DFT results

PdC (space group P-3) by r²SCAN+rVV10 -> ρ_calc 8.20 g/cc, energy relative to competing phases 89 meV/atom, E_coh 5.99 eV per atom, DOS(EF) 0.66 per eV per atom
Na3V2Mn2H12 (space group P-4) by r²SCAN+rVV10 -> ρ_calc 2.48 g/cc, energy relative to competing phases 105 meV/atom, E_coh 2.66 eV per atom, DOS(EF) 0.29 per eV per atom
Mg₂C₃ (space group No. 58) by DFT-r2SCAN -> ρ_calc 2.24 g/cc, energy relative to competing phases 59 meV/atom, E_coh 5.19 eV per atom [observed: density 2.204 g/cm³ (X-ray)]
PtSnF7 (space group C2/c) by r²SCAN+rVV10 -> ρ_calc 6.87 g/cc, E_coh 3.79 eV per atom